Computed values

Task: estimate the MACE-MPA-0 (machine-learned potential) result for Li4Se3S (P3m1) ([0001]–[11-20] shear strain: +5.4%) (remark: without LO-TO splitting).
Answer: highest optical phonon frequency at Γ 327 1/cm

Q: What does PBEsol+DMFT give for SrTiF5 (C2/c) (at 4.5 GPa)?
A: The maximum long-time d-shell magnetic moment in the paramagnetic phase is 0.983 μ_B and the max. instantaneous d moment is 1.220 μ_B.

Q: What does DFT-r2SCAN give for PbAl4Sb4S (R3m)?
A: The cell volume per atom is 30.6 Å³/atom.

Q: What does PBEsol+D3 give for barium hexafluorostannate (R-3m) (under uniaxial strain of -2% in the [11-20] direction)?
A: The strain energy per atom is 1.334 meV atom⁻¹ and the uniaxial stress (tension positive) is -1.311 GPa.

Task: estimate the DFT-HSE06 result for ScBaSiF (P4/nmm).
Answer: calculated energy band gap 1.37 eV

Task: estimate the DFT-PBEsol result for intermetallic MnCo2Al4 (R-3m) (remark: not the ground state).
Answer: shear sound speed (polycrystalline) 4.089 km s⁻¹ and Debye temperature from elastic constants 574.7 K

Task: estimate the SevenNet-0 (machine-learned potential) result for titanium tungsten ruthenium nitride (TiW2RuN2) (Imm2).
Answer: ΔHf -0.48 eV/atom

Q: What does DFT-r2SCAN give for intermetallic CaAgYZn (P4mm)?
A: The D_calc is 5.237 g/cm³, the avg. NN distance rNN is 3.098 Å, the unit cell dimension a is 3.616 Å, the c-axis lattice parameter is 7.329 Å and the mean Ag-site bond distance (CN = 14) is 3.366 Å.

Task: estimate the DFT-PBEsol result for NaMgCuF6 (P312) (remark: without LO-TO splitting).
Answer: highest optical phonon frequency at Γ 475 1/cm

Task: estimate the DFT-PBEsol result for 2H-silicon carbide (under uniaxial strain of -1.2% in the [1-100] direction).
Answer: strain energy per atom 2.322 meV atom⁻¹ and uniaxial stress (tension positive) -5.782 GPa

Task: estimate the DFT-PBEsol result for PbW4La2SiGe2C2 (I4mm).
Answer: elastic stiffness coefficient c33 237.8 GPa, elastic stiffness coefficient c44 74.58 GPa, frequency of the highest optical mode at Γ in the computed cell 710.7 1/cm, mixing enthalpy with respect to I4mm La2W4SiGe3C2 and I4mm La2W4Pb3SiC2 -0.930 meV atom⁻¹, polycrystalline Poisson's ratio ν (Hill average) 0.262 and polycrystalline P-wave velocity 5.077 km s⁻¹

Q: What does DFT-r2SCAN give for Cd2PCl2 (C2/m)?
A: The calculated energy band gap is 2.31 eV.